{"compound": "rhombohedral Au2InSnSb2", "space_group": "R3m", "system": "neutral Sb vacancy (10-fold site), 24-atom cell", "method": "GGA-PBE", "density of states within about 0.4 eV of the Fermi level [states/eV per atom]": 0.436}
{"compound": "trigonal Nb4Se7Te", "space_group": "P3m1", "system": "neutral Se vacancy (site 2 of 7), 36-atom cell", "method": "GGA-PBE", "remark": "doubtful", "density of states within about 0.4 eV of the Fermi level [states/eV per atom]": 0.696}